Calculated properties

WMoS4, sheet, +3% uniaxial strain in its plane, at right angles to a shortest lattice vector by DFT-LDA -> energy difference ΔE with respect to the unstrained lattice 10.79 meV atom⁻¹, uniaxial membrane stress (negative in compression) 3.957 N/m
FeCoB2 (Pmc2_1), -3.6% biaxial strain in the (001) plane, other dimensions held by DFT (PBEsol) (remark: doubtful) -> energy difference ΔE with respect to the unstrained lattice 52.05 meV atom⁻¹
InAlO3 (R3c), +2% biaxial strain in the (0001) plane by PET-OMat-S (machine-learned potential) -> energy difference ΔE with respect to the unstrained lattice 10.83 meV atom⁻¹, ⟨σ∥⟩ (tension positive) 8.130 GPa
NiPt3Si4 (Pm), +3% biaxial strain in the (100) plane, other dimensions held by SevenNet-0 (machine-learned potential) -> energy difference ΔE with respect to the unstrained lattice 26.19 meV atom⁻¹, ⟨σ∥⟩ (tension positive) 8.905 GPa